Task: estimate the RPBE result for a single Al adatom on Pt(111) with both in-plane lattice constants reduced by 3% (remark: the same calculation in r2SCAN+rVV10 missed its lab check on metal adatoms; probably depends on the cell's size).
Answer: adsorption energy from the free atom (negative if bound) -4.328 eV

Q: What does harmonic transition-state theory on r2SCAN+rVV10//rev-vdW-DF2 give for the reaction Al(CH3)2(Cp)* → Al(CH3)(Cp)* + CH3* on Al-terminated NiAl(100) (remark: the same calculation in rev-vdW-DF2 missed its lab check on barriers)?
A: The log10 of the reaction probability per collision from the gas (300 °C) is 0.0.

Task: estimate the HSE06-D3(BJ)//r2SCAN+rVV10 with a CCSD(T) cluster correction result for the etch step (*O)3Si(CH3) + HF(g) + HF(g) → (*O)2SiF(CH3) + *OH + HF(g) (HF breaking the Si-O back bond, with a second HF as the proton's relay) on (101) α-cristobalite SiO2 bearing 4.9 CH3 groups bonded to Si per nm² (cell area 1.63 nm²) (remark: not checked against measurements).
Answer: co-adsorption energy of both molecules before reaction (negative if bound) -0.77 eV, reaction energy (from the separated reactants to the separated products) 0.65 eV and reaction energy (from the separated reactants to the adsorbed products, before desorption) 0.50 eV

Q: What does DD-RSH-CAM give for B_i in Bi3SbTe6 (space group #166) (ordered alloy) (remark: a lower state may be missing; a further charge may be stable; this method missed its lab check)?
A: The lowest stable charge is 0.00 e.

Q: What does PBEsol ΔSCF on HSE06 geometries give for a Zn atom (bonded to 4 O at 1.92 to 2.20 Å; 2.9 Å from the defect's centre; 1.8 Å into the amorphous In3GaZn2O8 from the interface) at an In vacancy with added H (charge 0; 1.7 Å into the amorphous In3GaZn2O8 from the interface) in a stack of all-amorphous Al2O3-on-In3GaZn2O8 stack (remark: atoms' shifts narrowly missed their lab check; one small model of the interface)?
A: The core-level Zn 2p binding-energy shift (relative to the mean line inside the amorphous In3GaZn2O8 without the defect) is 0.16 eV, the initial-state part of the Zn 2p shift (relative to the mean line inside the amorphous In3GaZn2O8 without the defect) is -0.04 eV and the final-state (screening) part of the Zn 2p shift (relative to the mean line inside the amorphous In3GaZn2O8 without the defect) is 0.20 eV.

Task: estimate the optB88-vdW//rev-vdW-DF2 result for the reaction Ru(Me-amd)2(CO)2* → Ru(Me-amd)2(CO)* + CO* on Ru(0001) precovered with 23.9 B per nm² (1.59 nm² cell, Me-amd: N,N'-dimethylacetamidinate) (remark: the same calculation in rev-vdW-DF2 missed its lab check on clean surfaces' barriers; the surface itself rearranges; the barrier may be too high, as the path starts above the reactants' lowest state; the search may have missed a lower arrangement of the layer).
Answer: activation barrier from the adsorbed reactant 2.83 eV

Q: What does transition-state theory on RPBE with rev-vdW-DF2's prefactor give for a single P adatom on clean RuAl(110) (remark: the same calculation in r2SCAN+rVV10 missed its lab check on barriers)?
A: The rate per path of hopping in the easiest direction (25 °C) is 6.2e-07 s⁻¹, the rate per path of hopping in the easiest direction (100 °C) is 0.0039 s⁻¹, the rate per path of hopping in the easiest direction (250 °C) is 85 s⁻¹ and the rate per path of hopping in the easiest direction (400 °C) is 22000 s⁻¹.

Q: What does binary-encounter-Bethe (BEB) theory on G0W0 levels//ωB97X-D3(BJ) give for gaseous GeMe3(NSi2H6) (name: (disilylamino)trimethylgermane) (remark: not checked against measurements)?
A: The total electron-impact ionization cross section at 10 eV is 0.0874 Å², the total electron-impact ionization cross section at 12 eV is 0.682 Å², the total electron-impact ionization cross section at 15 eV is 3.41 Å², the total electron-impact ionization cross section at 20 eV is 9.44 Å², the total electron-impact ionization cross section at 30 eV is 17.6 Å² and the total electron-impact ionization cross section at 50 eV is 23.3 Å².

Task: estimate the HSE06 + one-dimensional multiphonon theory result for the (P_N + Ca_Ga) complex in wurtzite GaN (total magnetization (μB): 0 for q = +1, 1 for q = 0, metastable minimum for q = +1) (remark: it has rearranged away from the named sites; the carrier changes its orbital on the way; one vibration describes it poorly; from an extrapolated curve; other routes probably dominate; such values missed their lab check badly, and real capture can be far faster).
Answer: direct multiphonon capture cross-section at 300 K (electron capture at charge +1) 2e-15 cm², direct multiphonon capture cross-section at 150 K (electron capture at charge +1) 1.2e-15 cm², direct multiphonon capture cross-section at 450 K (electron capture at charge +1) 2.4e-15 cm², direct multiphonon capture coefficient at 300 K (electron capture at charge +1) 5.3e-08 cm³/s, activation energy of the capture cross-section near 300 K (electron capture at charge +1) 0.02 eV and direct multiphonon capture cross-section at 300 K (hole capture at charge 0) 3.9e-21 cm²

Task: estimate the detailed balance with unit sticking on optB88-vdW//rev-vdW-DF2 result for Ni(EtCp)2 adsorbed on Al-terminated Ni2Al3(10-11) (remark: the same calculation in rev-vdW-DF2 missed its lab check on binding energies).
Answer: log10 of the desorption rate constant in s⁻¹ (200 °C) -2.8, log10 of the desorption rate constant in s⁻¹ (300 °C) 1.2 and log10 of the desorption rate constant in s⁻¹ (400 °C) 4.0

Task: estimate the r2SCAN+rVV10 result for an N atom (in a molecule with no bond to the surface; bonded to 3 C; accepting an H bond from O) of intact adsorbed NMe3 on Si(100)-(2×1) slab with one OH at the same end of every dimer in a row and one H at the opposite end (adsorbate coverage of 0.85 per nm²) (remark: the surface is metastable, as it has a lower form).
Answer: bond length N-C 1.46 Å, hydrogen-bond length from H to its acceptor (accepted from O) 1.56 Å and height above the adsorbate-free surface's top heavy atom 1.8 Å

Task: estimate the rev-vdW-DF2//r2SCAN+rVV10 result for the etch step (*Ge)2(*GeF)GeF → the surface without it + GeF2(g) (GeF2 leaving, with its neighbour's F; once the site has reacted with 1 F2) on bare Ge(100), with buckled dimers (p(2×2)) (1.28 nm² cell) (remark: r2SCAN+rVV10 missed its lab check on barriers; a lower path may exist; a structure isn't fully relaxed; for the first to leave a perfect terrace; it's only for a move to another site; its electronic state is in doubt; the saddle may be that of another motion).
Answer: activation barrier 1.57 eV

Q: What does HSE06 give for the (Ca_Al + Ca_Al) complex in 2H-AlN (charge 0, spin 1, about C1 symmetry, nucleus: N with 2 Al at 1.84 to 1.85 Å and 2 Ca at 2.21 to 2.27 Å, with the most spin)?
A: The principal ¹⁴N hyperfine value (smallest in size) is -8.42 MHz, the principal ¹⁴N hyperfine value (middle in size) is -8.80 MHz, the principal ¹⁴N hyperfine value (largest in size) is 45.4 MHz and the core-polarization part of the isotropic ¹⁴N hyperfine coupling is -17.9 MHz.

Task: estimate the PBEsol on r2SCAN geometries result for Ga_N in Ti2N (space group #136) (chemical potentials bounded by the elemental phases or spontaneous vacancy formation, competing compounds not considered) (remark: not checked against measurements).
Answer: solution energy (Ti-rich, Ga from bulk Ga) 2.54 eV and solution energy (N-rich, Ga from bulk Ga) 6.96 eV

Task: estimate the r2SCAN result for an O atom (bonded to 1 In and 3 Zn; 2.98 Å from the defect) at an O vacancy with one H 3.9 Å away (charge -1; as H on metal; the missing O was bonded to 1 In and 3 Zn; the metals nearest to the vacant site are In at 1.7 Å, Zn at 1.8 Å, In at 2.4 Å, In at 2.5 Å and Zn at 3.2 Å) in amorphous In-Zn oxide (In:Zn = 1:2) (remark: not checked against measurements; a learned potential made the glass; it may ionize in a larger cell; metals trap two of the electrons, and in HSE06 such forms are almost never as stable as charge +1; includes a lasting rearrangement of the glass; without the cell's charged background, about 0.2 eV higher per unit of positive charge; with the core hole its sign may differ).
Answer: initial-state O 1s binding-energy shift (relative to its element's mean in the defect-free film) 0.29 eV and initial-state O 1s binding-energy shift (relative to the same atom without the defect) 0.08 eV

Task: estimate the r2SCAN result for the (B_Si + B_Si) complex in 4H-SiC (4H polytype, charge -1, C1 symmetry, atom: the defect's B with the longer distance to its nearest C, with 4 C as neighbours).
Answer: single-atom (Einstein) wavenumber (stiffest axis, with all other atoms held) 688 cm-1, single-atom (Einstein) wavenumber (middle axis, with all other atoms held) 620 cm-1 and single-atom (Einstein) wavenumber (softest axis, with all other atoms held) 538 cm-1